Compound & Symmetry & Theory & low-frequency dielectric constant \\
\hline
Cs$_2$RbRhF$_6$ & R$\bar{3}$ & DFT (LDA) & 7.6 \\